According to r2SCAN meta-GGA, LaYO3 (space group Ibca) has an electron density of states mass of 0.62 m_e, an effective density of conduction states at 300 K of 1.2e+19 per cm³, a distance to the next conduction band of 0.25 eV, a hole mass of 5.7 m_e, a hole density of states mass of 7.3 m_e and an effective density of valence states at 300 K of 4.9e+20 per cm³.